LuAgS2 (space group C2)
functional: PET-OMat-S+D3(BJ) (machine-learned potential)
bulk modulus B: 75 GPa

Ta$_4$Mo (space group I4/m, No. 87)
functional: PET-OMAD-S (machine-learned potential)
bulk modulus B: 190 GPa

Ba$_4$Zn (space group I4/mmm, No. 139)
functional: GGA-PBEsol
bulk modulus B: 12 GPa

Sc$_5$Al$_3$N$_8$ (space group Pmmm, No. 47)
functional: GGA-PBEsol
bulk modulus B: 221 GPa

Hf$_3$TiPd$_2$ (space group P4mm, No. 99)
functional: GGA-PBEsol
bulk modulus B: 150 GPa

WSi$_3$O$_8$ (space group Immm, No. 71)
functional: GGA-PBEsol
bulk modulus B: 283 GPa

CaCdCu4 (space group F-43m)
functional: PET-MAD-S 1.6 (machine-learned potential)
bulk modulus B: 80 GPa

Pt$_2$IrSi$_3$ (space group P4/mmm, No. 123)
functional: GGA-PBEsol
bulk modulus B: 216 GPa